Computed values

At the ωB97M-V/SMD//B3LYP-D4 with 12 explicit outer waters level, the aqueous reaction [Sb(OH)<sub>6</sub>]⁻ + C<sub>2</sub>H<sub>2</sub>O<sub>4</sub> → [Sb(C<sub>2</sub>O<sub>4</sub>)(OH)<sub>4</sub>]⁻ + 2 H<sub>2</sub>O (ligand, in any protonation state: oxalate) (remark: not checked against measurements, and ωB97M-V/SMD's mean absolute error on binding constants is 2.5 log units) shows a base-10 logarithm of the equilibrium constant at 25 °C of 7.5 and a standard Gibbs energy of reaction (Δ<sub>r</sub>G°) at 25 °C of -42.9 kJ/mol.